Computed values

At the optB86b-vdW level, a parallel-oriented MoS2 bilayer during a lateral shift of its top layer from AbA BcB to AbA CaC stacking (at 8 GPa vertical pressure, sites listed from the bottom up, capitals for anions) (remark: the same calculation in r2SCAN+rVV10 missed its lab check; sensitive to the choice of valence shells) shows a width of a shear domain wall (Frenkel-Kontorova model) of 2.00 nm.

At the r2SCAN+rVV10 level, a parallel bilayer of H-MoTe2 sliding from AbA BcB to AbA CaC stacking (at +2% biaxial strain, sites lettered from the bottom, anions in capitals) (remark: this method missed its lab check) shows a width of a shear domain wall (Frenkel-Kontorova model) of 3.32 nm.